[r2SCAN+rVV10] Ac3InS6 (Cmc21): density = 5.63 g/cm³, energy above competing phases = 17 meV/atom, cohesive energy = 5.38 eV/atom
[r²SCAN] orthorhombic Ca2CdP2 (Cmc2_1): density = 3.56 g/cm³, energy above competing phases = -49 meV/atom, cohesive energy = 3.49 eV/atom
[r2SCAN+rVV10] monoclinic Bi6TiO8(PO4)2 (C2): density = 7.98 g/cm³, energy above competing phases = -17 meV/atom, cohesive energy = 4.93 eV/atom
[r²SCAN] cubic Cu64F (F-43m), spin polarization neglected: density = 9.06 g/cm³, cohesive energy = 3.85 eV/atom, states at Fermi level = 0.243 per eV per atom
[r²SCAN] tetragonal Cr8Ru (I4/mmm): density = 7.34 g/cm³, energy above competing phases = 49 meV/atom, cohesive energy = 3.75 eV/atom, states at Fermi level = 0.26 per eV per atom
[r2SCAN+U+rVV10] double perovskite Ba2NiWO6: density = 7.79 g/cm³, energy above competing phases = -40 meV/atom
[r²SCAN] monoclinic FeRh6Al3 (P2_1/m): density = 9.30 g/cm³, energy above competing phases = 83 meV/atom, cohesive energy = 5.48 eV/atom, states at Fermi level = 0.49 per eV per atom
[r²SCAN] monoclinic SmY15O24 (C2): density = 5.16 g/cm³, energy above competing phases = 1 meV/atom
[optB86b-vdW] orthorhombic SiSe (Cmc2_1): density = 3.66 g/cm³, energy above competing phases = 37 meV/atom
[r²SCAN] Zr3CBi (Pnma): density = 8.44 g/cm³, energy above competing phases = 160 meV/atom, cohesive energy = 5.95 eV/atom, states at Fermi level = 0.49 per eV per atom
[r2SCAN+U+rVV10] orthorhombic Mn3V2O8 (Cmce): density = 4.29 g/cm³, energy above competing phases = -19 meV/atom
[r²SCAN] orthorhombic BaY2NiO5 (Immm): density = 6.15 g/cm³, energy above competing phases = 12 meV/atom, cohesive energy = 6.29 eV/atom
[r2SCAN+rVV10] Sc2GeTe4 (C2/m): density = 5.42 g/cm³, energy above competing phases = 52 meV/atom, cohesive energy = 4.21 eV/atom
[r2SCAN+U+rVV10] trigonal SrMn2F6 (P-31m): density = 3.82 g/cm³, energy above competing phases = 46 meV/atom
[r²SCAN] orthorhombic Li2Ba4Cd3P6 (Cmcm): density = 4.77 g/cm³, energy above competing phases = -25 meV/atom, cohesive energy = 3.29 eV/atom
[r2SCAN+rVV10] monoclinic Sr3Ga2As4 (C2/c): density = 4.85 g/cm³, energy above competing phases = -8 meV/atom, cohesive energy = 3.74 eV/atom [lab value: density = 4.847 g/cm³ (single crystal, 200 K, calculated from X-ray cell)]
[r²SCAN] Ti4WC5 (C2/m): density = 7.14 g/cm³, energy above competing phases = 15 meV/atom, cohesive energy = 7.31 eV/atom, states at Fermi level = 0.25 per eV per atom
[r2SCAN+rVV10] orthorhombic Li5ReN4 (Pmmn): density = 4.32 g/cm³, energy above competing phases = -99 meV/atom, cohesive energy = 4.34 eV/atom
[r²SCAN] tetragonal Zr2ZnIn3 (I4_1md): density = 7.87 g/cm³, energy above competing phases = -3 meV/atom, cohesive energy = 3.74 eV/atom, states at Fermi level = 0.31 per eV per atom
[r²SCAN] orthorhombic Cs2SnP2 (Ibam): density = 3.93 g/cm³, energy above competing phases = 13 meV/atom, cohesive energy = 2.79 eV/atom
[r²SCAN] orthorhombic Na7Sr8Mn8CuH48 (Imm2): density = 2.89 g/cm³, energy above competing phases = 17 meV/atom, cohesive energy = 2.60 eV/atom
[r2SCAN+rVV10] beta-Be3N2: density = 2.71 g/cm³, energy above competing phases = 31 meV/atom, cohesive energy = 5.48 eV/atom [lab value: density = 2.71 g/cm³ (β, hexagonal, theoretical (X-ray) density)]
[r²SCAN] LuYO2F2 (R3m): density = 7.25 g/cm³, energy above competing phases = 12 meV/atom, cohesive energy = 6.82 eV/atom
[r2SCAN+rVV10] rhombohedral TlAsTe2 (R3m): density = 7.30 g/cm³, energy above competing phases = 23 meV/atom, cohesive energy = 2.72 eV/atom